Computed values

ωB97M-V//ωB97X-D3(BJ) predicts that gaseous Ga(SiH3)3 (name: tris(silyl)gallium) has a change in cation energy upon geometry optimization from the neutral structure of -0.89 eV and an energy change of the anion on relaxation from the neutral geometry of -0.27 eV.

ωB97M-V//ωB97X-D3(BJ) gives gaseous TeF5 (name: tellurium pentafluoride) a change in cation energy upon geometry optimization from the neutral structure of -1.28 eV and an energy change of the anion on relaxation from the neutral geometry of -1.02 eV.

ωB97M-V//ωB97X-D3(BJ) predicts that gaseous MnCl(CO)4 (name: tetracarbonylchloromanganese) has a change in cation energy upon geometry optimization from the neutral structure of -1.45 eV and an energy change of the anion on relaxation from the neutral geometry of -0.29 eV.

ωB97M-V//ωB97X-D3(BJ) predicts that gaseous Se(SiMe3) (name: (trimethylsilyl)selenium) has a change in cation energy upon geometry optimization from the neutral structure of -0.25 eV and an energy change of the anion on relaxation from the neutral geometry of -0.22 eV.

ωB97M-V//ωB97X-D3(BJ) predicts that gaseous AlCl2(hfac) (name: dichloro(hexafluoroacetylacetonato)aluminium) has a change in cation energy upon geometry optimization from the neutral structure of -0.49 eV and an energy change of the anion on relaxation from the neutral geometry of -0.52 eV.

ωB97M-V//ωB97X-D3(BJ) predicts that gaseous HfCl3(NH3) (name: amminetrichlorohafnium) has a change in cation energy upon geometry optimization from the neutral structure of -0.98 eV and an energy change of the anion on relaxation from the neutral geometry of -0.33 eV.

ωB97M-V//ωB97X-D3(BJ) gives gaseous Si(iBu)Cl3 (name: trichloro(isobutyl)silane) a change in cation energy upon geometry optimization from the neutral structure of -0.82 eV.

ωB97M-V//ωB97X-D3(BJ) gives gaseous NO2 (name: nitrogen dioxide) a change in cation energy upon geometry optimization from the neutral structure of -1.91 eV and an energy change of the anion on relaxation from the neutral geometry of -0.86 eV.

ωB97M-V//ωB97X-D3(BJ) predicts that gaseous TiCl4(PH3) (name: tetrachloro(phosphine)titanium) (remark: DFT may falsely share the charge between the ion's pieces) has an energy change on geometry relaxation after vertical ionization of the neutral (cation breaks into loosely associated fragments) of -0.82 eV.

ωB97M-V//ωB97X-D3(BJ) gives gaseous InMe(PH3) (name: methyl(phosphine)indium) a change in cation energy upon geometry optimization from the neutral structure of -0.34 eV.

ωB97M-V//ωB97X-D3(BJ) predicts that gaseous ReO3(OMe) (name: methoxotrioxorhenium) has a change in cation energy upon geometry optimization from the neutral structure of -0.51 eV and an energy change of the anion on relaxation from the neutral geometry of -0.64 eV.

ωB97M-V//ωB97X-D3(BJ) gives gaseous Ru(PhEt)(chd) (name: (1,3-cyclohexadiene)(ethylbenzene)ruthenium) a change in cation energy upon geometry optimization from the neutral structure of -0.66 eV.